Computed values

According to r2SCAN+rVV10, amorphous Ge34Sb31Te35 (remark: a learned potential made the glass; its conductivities tend to be high) has a Cahill-Pohl minimum thermal conductivity at 300 K of 0.30 W/(m K), a Cahill-Pohl minimum thermal conductivity at high temperature of 0.31 W/(m K), a longitudinal speed of sound of 2.61 km/s and a transverse speed of sound of 1.46 km/s.

According to r2SCAN+rVV10, a-ZrO₂-Y₂O₃ (molar ratio 75:25) (remark: a learned potential made the glass) has an electronic dielectric constant of 4.39 and a static dielectric constant of 21.8.

At the r2SCAN+rVV10 level, a-SiO₂-ZrO₂-TiO₂-B₂O₃ (molar ratio 75.3:12.4:9.3:3.1) (remark: a learned potential made the glass) shows a mean Born charge (B) of 2.33 e, a mean Born charge (O) of -1.77 e, a mean Born charge (Si) of 3.40 e, a mean Born charge (Ti) of 3.77 e and a mean Born charge (Zr) of 4.32 e.

According to r2SCAN+rVV10, a-Zr₀.₅₈Hf₀.₄₂O₁.₄₅N₀.₃₆ (remark: a learned potential made the glass) has an electronic dielectric constant of 5.30 and a static dielectric constant of 24.9.